Simulation summary

Ag3In3Sn2 (No. 25) by GGA-PBE -> volume 24.1 Å³ per atom
CuMgSe2 (No. 187) by PBE+D3 -> computed band gap 0.00 eV
CuZnSSe (No. 156), +2% (10-10) biaxial strain, out-of-plane dimension fixed by GGA-PBE -> density of states within about 0.2 eV of the Fermi level 0.511 states/eV per atom, mean Fermi velocity 3.655 10⁵ m/s, energy relative to the unstrained cell 7.186 meV/atom, mean in-plane stress, positive in tension 2.813 GPa
Sn2ZnO3 (No. 12) by r²SCAN -> shortest distance from Sn to its first shell of neighbours 2.155 Å, longest distance from Sn to its first shell of neighbours 2.209 Å
Bi2TaNbO8 (Pm) by GGA-PBEsol -> shortest distance from Ta to its first shell of neighbours 1.900 Å, longest distance from Ta to its first shell of neighbours 2.100 Å
SrCaRu2O6 (I-42m) by RPBE (remark: doubtful: it includes the strain energy of another functional's geometry) -> formation energy -1.61 eV per atom
PbTiO2Se (P4/mmm) by GGA-PBE -> density 7.208 g/cm³, mean distance to the nearest neighbour 2.295 Å, lattice constant a 4.015 Å, lattice constant c 5.231 Å, mean distance from the Se site to its 6 nearest neighbours 2.765 Å
Ta (Im-3m), at 2 GPa by r²SCAN -> density of states within about 0.2 eV of the Fermi level 1.242 states/eV per atom, mean Fermi velocity 6.245 10⁵ m/s, shear modulus (Hill average) 72.02 GPa, Young's modulus (Hill average) 194.0 GPa, elastic constant C11 290.8 GPa, elastic constant C12 171.4 GPa [experimental value: Ta (Im-3m) at ambient pressure: shear modulus 70 GPa, Young's modulus 186 GPa (bulk); Ta (bcc, Im-3m) at ambient pressure: C11 261 GPa (single crystal, 300 K, adiabatic); Ta (cubic, Im-3m) at ambient pressure: C12 154.46 GPa (single crystal, 298 K)]